Computed values

With DFT-PBEsol, we obtain for orthorhombic Fe6Al3VSi2 (Cmmm, #65) (ε_[001] = +1.6%, uniaxial) a N(E) within ~0.4 eV of E_F of 0.754 states/eV per atom, an E_strained − E_unstrained of 2.491 meV per atom and an applied uniaxial stress (σ > 0 for tension) of 4.530 GPa.
Calculations on orthorhombic ScInN2 (Pmma, #51) with SCAN+rVV10 yield a m_e* of 0.25 m0.
With DFT (LDA), we obtain for tetragonal CuAgCdGeTe4 (I-4, #82) an enthalpy of formation of -0.01 eV/atom.
With DFT-HSE06, we obtain for monoclinic LaYO3 (P21/m, #11) a volume per atom of 18.6 Å³ per atom.
With DFT (LDA), we obtain for MgCdZn2 (I-4m2) a volume per atom of 16.5 Å³ per atom.
With DFT-r2SCAN, we obtain for cubic Ra2LaMoO6 (Fm-3m, #225) (remark: without LO-TO splitting) a highest phonon wavenumber at q = 0 (without LO–TO splitting) of 752 cm^-1.
Calculations on post-aragonite SrCO3 (Pmmn) with revTPSS (remark: doubtful) yield a m_e* of 1.86 m0.
With GFN1-xTB (tight binding), we obtain for tetragonal Pb4GeTe5 (I4/mmm, #139) a bulk modulus of 94 GPa.
With MS1, we obtain for orthorhombic Tl3In2P3S3 (Pmm2, #25) a hole effective mass m_h* harmonically averaged over directions of 0.205 m0 and an energy of mixing ΔE_mix (reference states: In5P3S3 and Tl5P3S3, both in space group Pmm2) of 9.364 meV per atom.
With DFT-r2SCAN, we obtain for tetragonal Na2Fe2OTe2 (I4/mmm, #139) (in the Na2Fe2OSe2 lattice) a mean nearest-neighbour (NN) spacing of 2.378 Å and an average distance from the Te site to its 9 nearest neighbors of 2.878 Å.
With DFT-HSE06, we obtain for omega-phase Nb a N(E) within ~0.4 eV of E_F of 0.825 states/eV per atom and a Γ-point frequency of the computational cell's topmost phonon branch of 256.9 cm^-1.
With r2SCAN0, we obtain for monoclinic AsP5 (Cm, #8) a calculated band gap of 1.50 eV.
With GAM, we obtain for monoclinic YRhNi2 (C2/m, #12) a calculated band gap of 0.00 eV.
With DFT-HSE06, we obtain for hexagonal Co3Si (P63/mmc, #194) ((10-10) in-plane biaxial strain of +3%) a lowest optical phonon frequency at Γ (imaginary shown as negative) of -64.85 cm^-1.
With r2SCAN+D3(BJ), we obtain for ZrSn2Se6 (P-3m1) a volume per atom of 26.0 Å³ per atom.
With DFT-r2SCAN, we obtain for tetragonal GaAl2As2P (I-4m2, #119) a density ρ of 3.831 g/cc, a mean nearest-neighbour (NN) spacing of 2.418 Å, a lattice constant a of 3.966 Å, a unit cell dimension c of 16.78 Å and an average distance from the P site to its 4 nearest neighbors of 2.392 Å.
With DFT (LDA), we obtain for tetragonal YOBr (P4/nmm, #129) (in the LaOBr lattice) a relative permittivity ε_r (electronic contribution, averaged over directions) of 4.443, a directionally averaged long-wavelength refractive index of 2.108 and a signed birefringence (n_ε − n_ω) of -0.137.
With MS-PBEl, we obtain for cubic Cu2In (Fd-3m, #227) a volume per atom of 14.6 Å³ per atom.
Calculations on trigonal SrLaCu2As2 (P-3m1, #164) with DFT-r2SCAN yield a ρλ along the c-axis of 256.4 10⁻¹⁶ Ω m².
With DFT-PBEsol, we obtain for monoclinic CuBO2 (C2/m, #12) (remark: without LO-TO splitting) a highest phonon wavenumber at q = 0 (without LO–TO splitting) of 1227 cm^-1.
Calculations on cubic antiperovskite Ca3GeO (Pm-3m, #221) with DFT (LDA) (remark: without LO-TO splitting) yield a highest phonon wavenumber at q = 0 (without LO–TO splitting) of 370 cm^-1.
Calculations on In3Al2As2NP2 (Cm) with DFT-HSE06 yield an enthalpy of formation of -0.42 eV/atom.
Calculations on trigonal Zn2Al7 (P-31m, #162) with DFT-r2SCAN (remark: doubtful) yield a bulk resistivity at room temperature of 3.6 uOhm cm.
With DFT-PBEsol, we obtain for tetragonal TaAgNiCu (I-4m2, #119) a N(E) within ~0.2 eV of E_F of 1.020 states/eV per atom, a mean magnitude of the group velocity on the Fermi surface of 1.872 10⁵ m/s, an intraband plasma frequency ω_p (isotropic average) of 3.050 eV, a Drude ħω_p (ab-plane component) of 3.245 eV, an unscreened plasma frequency along c of 2.616 eV and a directionally averaged resistivity–mean free path product of 13.98 10⁻¹⁶ Ω m².